Simulation summary

HSE06 ΔSCF on r²SCAN+rVV10 geometries run on hydroxylated (-111) surface of monoclinic HfO2 with 2.3 terminal and 2.3 bridging OH groups per nm², surface Hf atom (bonded to 6 O, and to O of the adsorbate; 1.6 Å below the adsorbate-free surface's top heavy atom; one of 2 alike) beside the adsorbed product of the step O-H* + Si(OEt)4 → O-Si(OEt)3* + EtOH, at a coverage of 0.76/nm² (remark: its lab check passed, but had no case like this; its calibration, in a metal, may not carry over; the product may have lower forms; less sure for a transition metal in a compound) finished: Hf 4f7/2 core-level binding energy (CLBE, from the surface's pre-adsorption vacuum level, aligned to one measured peak) = 21.51 eV